First-principles data

Task: estimate the r2SCAN result for MnRuAs (manganese ruthenium arsenide) (P-62m, #189).
Answer: site moments (Mn) 3.90 μB and site moments (Ru) 0.21 μB

Task: estimate the r2SCAN result for intermetallic Ni<sub>3</sub>IrCu<sub>2</sub> (Fddd, #70).
Answer: site moments (Ir) 0.70 μB and site moments (Cu) 0.05 μB

Q: What does r2SCAN give for K<sub>6</sub>PuO<sub>6</sub> (potassium plutonium oxide) (R-3, #148)?
A: The site moments (Pu) is 2.13 μB and the site moments (O) is -0.08 μB.

Q: What does r2SCAN give for intermetallic Sc<sub>6</sub>Ni<sub>7</sub>Al<sub>16</sub> (Fm-3m, #225)?
A: The site moments (Sc) is 0.15 μB.

Q: What does r²SCAN+U+rVV10 give for FeCrO<sub>2</sub>Br<sub>2</sub> (Pmm2, #25)?
A: The site moments (Cr) is 2.45 μB.

Task: estimate the r2SCAN result for CuMnCrS4 (Imma).
Answer: site moments (Cu) -0.12 μB, site moments (Mn) 3.25 μB and site moments (Cr) 2.70 μB

Q: What does r2SCAN give for Co<sub>22</sub>B<sub>6</sub>Sb (Fm-3m, #225)?
A: The site moments (B) is -0.10 μB.

Q: What does r2SCAN give for intermetallic Mn<sub>2</sub>Pd<sub>9</sub>In (P4/mmm, #123)?
A: The site moments (Mn) is 4.17 μB.

Task: estimate the r2SCAN result for CaEu2TeO6 (R-3).
Answer: site moments (Eu) 6.73 μB

Task: estimate the r2SCAN result for VMnRuRh (F-43m).
Answer: site moments (V) 0.35 μB, site moments (Mn) 3.81 μB, site moments (Ru) 0.24 μB and site moments (Rh) 0.43 μB

Task: estimate the r²SCAN+U+rVV10 result for Mn<sub>3</sub>SeI<sub>7</sub> (P3m1, #156).
Answer: site moments (Mn) 4.27 μB and site moments (Se) -0.39 μB

Task: estimate the r2SCAN result for intermetallic FeIrZn (Imm2, #44).
Answer: site moments (Fe) 3.21 μB and site moments (Ir) 0.60 μB

Task: estimate the r2SCAN result for RbMnTc2O8 (P-3).
Answer: site moments (Mn) 3.88 μB and site moments (Tc) -0.11 μB

Task: estimate the r2SCAN result for intermetallic LaNi<sub>4</sub>Ir (Cmmm, #65).
Answer: site moments (La) -0.06 μB and site moments (Ir) 0.20 μB

Task: estimate the r2SCAN result for Zr<sub>6</sub>WTe<sub>2</sub> (zirconium tungsten telluride) (P-62m, #189).
Answer: site moments (W) 0.19 μB

Task: estimate the r2SCAN result for intermetallic CePdIn<sub>2</sub> (Cmcm, #63).
Answer: site moments (Ce) 1.06 μB

Q: What does r²SCAN+U give for Ce7IrBr12 (R-3)?
A: The site moments (Ir) is -0.05 μB.

Task: estimate the r2SCAN result for Y<sub>2</sub>Sc<sub>2</sub>Ge<sub>2</sub>N (I4/mmm, #139).
Answer: site moments (Y) 0.09 μB and site moments (Sc) 0.07 μB

Task: estimate the r2SCAN result for intermetallic Co<sub>6</sub>Pt<sub>12</sub>Cu (R-3, #148).
Answer: site moments (Co) 2.22 μB

Q: What does r2SCAN give for intermetallic Mn<sub>5</sub>Al (Cmmm, #65)?
A: The site moments (Al) is -0.07 μB.

Q: What does r²SCAN+rVV10 give for C<sub>17</sub>H<sub>13</sub>ClCuN<sub>2</sub>O<sub>6</sub> (P-1, #2)?
A: The site moments (Cu) is 0.65 μB.

Q: What does r2SCAN give for intermetallic CrPd<sub>14</sub>Au (P4/mmm, #123)?
A: The site moments (Cr) is 3.33 μB.

Q: What does r²SCAN+rVV10 give for Ba<sub>2</sub>CrS<sub>4</sub> (barium chromium sulfide) (Pnma, #62)?
A: The site moments (Cr) is 1.75 μB.

Task: estimate the r2SCAN result for intermetallic MoCrNi<sub>14</sub> (P4/mmm, #123).
Answer: site moments (Cr) -2.65 μB

Q: What does r2SCAN give for K<sub>3</sub>PuSi<sub>2</sub>O<sub>7</sub> (Cmcm, #63)?
A: The site moments (Pu) is 4.42 μB.

Q: What does r²SCAN+U+rVV10 give for Na<sub>3</sub>Tl<sub>3</sub>VCl<sub>8</sub> (sodium thallium vanadium chloride) (R-3m, #166)?
A: The site moments (V) is 2.53 μB.

Q: What does r²SCAN+U+rVV10 give for CoMn<sub>2</sub>O<sub>6</sub> (cobalt manganese oxide) (C2/m, #12)?
A: The site moments (Co) is 1.15 μB and the site moments (Mn) is 2.68 μB.

Task: estimate the r2SCAN result for Bi<sub>14</sub>WO<sub>24</sub> (bismuth tungsten oxide) (I4/m, #87).
Answer: site moments (W) 0.24 μB

Q: What does r²SCAN+U give for CeEu2TaO6 (P21/c)?
A: The site moments (Ce) is 0.97 μB, the site moments (Eu) is 6.66 μB and the site moments (Ta) is 0.04 μB.

Q: What does r2SCAN give for Mg7Zr2 (P-31m)?
A: The site moments (Zr) is 0.77 μB.

Task: estimate the r2SCAN result for Co3Ga (P63/mmc).
Answer: site moments (Co) 1.77 μB and site moments (Ga) -0.08 μB

Q: What does r2SCAN give for Hf3Fe2In3 (P-62m)?
A: The site moments (Hf) is -0.29 μB and the site moments (Fe) is 2.08 μB.